Computed values

Compound	Space group	Functional	Result
Sr8Ag2Ge	No. 8	r2SCAN meta-GGA	average volume per atom 42.0 A^3/atom
YPdPtSi2	No. 129	r2SCAN meta-GGA	DOS(EF) 0.42 per eV per atom